Computed values

At the PBEsol, quasi-harmonic to first order level, ThIr2Si2 in I4/mmm shows a mean linear thermal expansivity at 300 K calculated with the PBEsol functional of 6.8 ppm/°C, a PBEsol mean coefficient of linear thermal expansion (CLTE) between 300 and 1000 K of 7.3 ppm/°C, a thermodynamic Gruneisen parameter γth from PBEsol at T = 300 K of 1.83 and an αV BT (300 K, PBEsol) of 4.10 MPa/K.

According to PBEsol, quasi-harmonic to first order, Hf2Al3 in Fdd2 has a mean linear thermal expansivity at 300 K calculated with the PBEsol functional of 9.1 ppm/°C, a PBEsol mean coefficient of linear thermal expansion (CLTE) between 300 and 1000 K of 9.8 ppm/°C, a thermodynamic Gruneisen parameter γth from PBEsol at T = 300 K of 1.50 and an αV BT (300 K, PBEsol) of 3.20 MPa/K.

According to PBEsol, quasi-harmonic to first order, lithium fluoride (LiF) has a mean linear thermal expansivity at 300 K calculated with the PBEsol functional of 37.8 ppm/°C and a thermodynamic Gruneisen parameter γth from PBEsol at T = 300 K of 1.80. Experimentally, it has a linear thermal expansion coefficient of 37 10⁻⁶/K (273 to 373 K) and a Grüneisen parameter of 1.65 (rock salt, low-temperature limit).

According to PBEsol, quasi-harmonic to first order, BeSi2As2 in I41/amd has a mean linear thermal expansivity at 300 K calculated with the PBEsol functional of 3.8 ppm/°C, a PBEsol mean coefficient of linear thermal expansion (CLTE) between 300 and 1000 K of 5.1 ppm/°C, a thermodynamic Gruneisen parameter γth from PBEsol at T = 300 K of 0.54, an αa at 300 K (PBEsol) of 3.5 ppm/°C, an axial thermal expansivity in the b direction at 300 K from DFT-PBEsol of 3.5 ppm/°C and an axial thermal expansivity in the c direction at 300 K from DFT-PBEsol of 4.4 ppm/°C.

At the PBEsol, quasi-harmonic to first order level, AcPd5P3 in Cmcm shows a mean linear thermal expansivity at 300 K calculated with the PBEsol functional of 11.8 ppm/°C, a PBEsol mean coefficient of linear thermal expansion (CLTE) between 300 and 1000 K of 12.5 ppm/°C, a thermodynamic Gruneisen parameter γth from PBEsol at T = 300 K of 2.26 and an αV BT (300 K, PBEsol) of 5.25 MPa/K.

At the PBEsol, quasi-harmonic to first order level, PaAs2 in P4/nmm shows a mean linear thermal expansivity at 300 K calculated with the PBEsol functional of 9.3 ppm/°C, a PBEsol mean coefficient of linear thermal expansion (CLTE) between 300 and 1000 K of 9.8 ppm/°C and a thermodynamic Gruneisen parameter γth from PBEsol at T = 300 K of 1.69.

According to PBEsol, quasi-harmonic to first order, Li3TbBi2 in P-3m1 has a mean linear thermal expansivity at 300 K calculated with the PBEsol functional of 21.5 ppm/°C, a thermodynamic Gruneisen parameter γth from PBEsol at T = 300 K of 1.53 and an αV BT (300 K, PBEsol) of 2.62 MPa/K.

According to PBEsol, quasi-harmonic to first order, WAlB in Cmcm has a mean linear thermal expansivity at 300 K calculated with the PBEsol functional of 6.8 ppm/°C, a PBEsol mean coefficient of linear thermal expansion (CLTE) between 300 and 1000 K of 8.0 ppm/°C, a thermodynamic Gruneisen parameter γth from PBEsol at T = 300 K of 1.68 and an αV BT (300 K, PBEsol) of 4.72 MPa/K.

At the PBEsol, quasi-harmonic to first order level, MgV2CN2 in P-3m1 shows a mean linear thermal expansivity at 300 K calculated with the PBEsol functional of 9.2 ppm/°C, a PBEsol mean coefficient of linear thermal expansion (CLTE) between 300 and 1000 K of 11.1 ppm/°C, a thermodynamic Gruneisen parameter γth from PBEsol at T = 300 K of 2.10 and an αV BT (300 K, PBEsol) of 6.97 MPa/K.

At the PBEsol, quasi-harmonic to first order level, Ho2InGe2 in P4/mbm shows a mean linear thermal expansivity at 300 K calculated with the PBEsol functional of 15.1 ppm/°C, a PBEsol mean coefficient of linear thermal expansion (CLTE) between 300 and 1000 K of 15.5 ppm/°C, a thermodynamic Gruneisen parameter γth from PBEsol at T = 300 K of 1.82 and an αV BT (300 K, PBEsol) of 3.39 MPa/K.

At the PBEsol, quasi-harmonic to first order level, Ca4Ir7As6 in Im-3m shows a mean linear thermal expansivity at 300 K calculated with the PBEsol functional of 10.4 ppm/°C, a PBEsol mean coefficient of linear thermal expansion (CLTE) between 300 and 1000 K of 10.9 ppm/°C, a thermodynamic Gruneisen parameter γth from PBEsol at T = 300 K of 1.95 and an αV BT (300 K, PBEsol) of 4.58 MPa/K.

According to PBEsol, quasi-harmonic to first order, Rh3Te4 in C2/m has a mean linear thermal expansivity at 300 K calculated with the PBEsol functional of 8.8 ppm/°C, a PBEsol mean coefficient of linear thermal expansion (CLTE) between 300 and 1000 K of 9.2 ppm/°C and a thermodynamic Gruneisen parameter γth from PBEsol at T = 300 K of 1.41.